{"compound": "unsupported 6-cation-layer slab model of the rutile (P42/mnm) TiO2 (101) surface", "system": "2×1 cell, with 1 H2O taken up on each face per 50 Å² cell", "method": "LDA on r2SCAN+rVV10 geometries", "remark": "not checked against measurements; sensitive to the arrangement of H", "magnitude of the difference between its faces' vacuum levels [eV]": 0.00}
{"compound": "free-standing (010) slab of polar orthorhombic (Pca21) ZrO2 with 6 cation layers", "system": "polar axis c, with 2 HF taken up on each face per 27 Å² cell", "method": "HSE06 on r2SCAN+rVV10 geometries", "remark": "not checked against measurements; sensitive to the arrangement of H", "magnitude of the difference between its faces' vacuum levels [eV]": 0.15, "change in ionisation energy from the bare film (from the bulk band edge, mean of both faces) [eV]": -0.42}
{"compound": "vacuum-separated Hf0.5Zr0.5O2 (001) slab containing 8 cation layers and constructed from the monoclinic structure (space group P21/c)", "system": "Hf and Zr in alternate planes, with 2 H2O taken up on each face per 27 Å² cell", "method": "r2SCAN+rVV10", "remark": "not checked against measurements; sensitive to the arrangement of H", "magnitude of the difference between its faces' vacuum levels [eV]": 0.30, "change in ionisation energy from the bare film (from the bulk band edge, mean of both faces) [eV]": -1.33}
{"compound": "vacuum-separated HfO2 (010) slab containing 6 cation layers and constructed from the monoclinic structure (space group P21/c)", "system": "with 1 × (O replaced by NH) on each face per 26 Å² cell", "method": "r2SCAN on r2SCAN+rVV10 geometries", "remark": "not checked against measurements; sensitive to the arrangement of H", "magnitude of the difference between its faces' vacuum levels [eV]": 0.00}